First-principles data

Compound	Case	Functional	Remark	Vacuum level (VL) shift due to the adsorbate, referenced to the adsorbate-free surface [eV]
α-cristobalite SiO₂(101) slab with single (Q3) silanols at a coverage of 4.9 nm⁻²	intact adsorbed B(NMe2)3, coverage 0.61 per nm²	r2SCAN on r2SCAN+rVV10 geometries	-	-0.77
(0001)-oriented α-Al₂O₃ with its surface hydroxylated to 15.3 bridging OH per nm²	intact adsorbed 1,2,4-triazole, coverage 0.73 per nm²	r2SCAN on r2SCAN+rVV10 geometries	-	0.57
bare amorphous HfO2	intact adsorbed MeOH, coverage 0.84 per nm²	r2SCAN on r2SCAN+rVV10 geometries	one small patch, and a learned potential made the glass; at best metastable, as a reacted form is lower	-0.51
H-terminated Si₀.₅Ge₀.₅(100)-(2×1) (one H per dimer atom)	adsorbed product of the step Si-H* + InMe3 → Si-InMe2* + CH4, coverage 0.82 per nm²	r2SCAN on r2SCAN+rVV10 geometries	one random arrangement of the alloy; the product may have lower forms	-0.25